Simulation summary

- LiNaP2O6 (space group P1, No. 1): HSE theoretical band gap 7.19 eV